DFT results

| Formula | System | Functional | Remark | Result |
|---|---|---|---|---|
| bare Ru(0001) | inhibitor layer of butylamine (bound by BuNH2 → C4H10N* + ½ H2), 1.57 nm² cell | rev-vdW-DF2//r2SCAN+rVV10 | r2SCAN+rVV10 missed its lab check on layers' densities and losses | saturation coverage (until sites run out or further molecules gain over 1.1 eV less than the first) 2.5 molecules per nm² |
| amorphous MoO3 with 4.1 OH/nm² (model of the native oxide on Mo) | inhibitor layer of trimethoxy(propyl)silane (bound by Si(nPr)(OMe)3 → SiC5H13O2* + CH3O*), lateral cell area: 1.46 nm² | HSE06-D3(BJ)//r2SCAN+rVV10 | r2SCAN+rVV10 missed its lab check on layers' densities and losses; not fully relaxed; one patch of a glass that a learned potential made; the reference surface relaxed to a lower form | saturation coverage (until sites run out or further molecules gain over 0.5 eV less than the first) 1.4 molecules per nm² |
| bare TiN(100) | inhibitor layer of benzenethiol (bound by PhSH → C6H5S* + ½ H2), 1.78 nm² cell | rev-vdW-DF2//r2SCAN+rVV10 | r2SCAN+rVV10 missed its lab check on layers' densities and losses | saturation coverage (until sites run out or further molecules gain over 1.1 eV less than the first) 3.4 molecules per nm² |
| NH2/NH-terminated amorphous Si3N4 (4.3 NH2/nm², 4.3 NH/nm²) | inhibitor layer of methanethiol (bound by MeSH + NH2* → CH3S* + NH3), lateral cell area: 1.16 nm² | r2SCAN+rVV10 | this method missed its lab check on layers' densities and losses; one patch of a glass that a learned potential made; the slab has a lower form; this layer may not form | saturation coverage (until sites run out or further molecules gain over 0.5 eV less than the first) 3.4 molecules per nm² |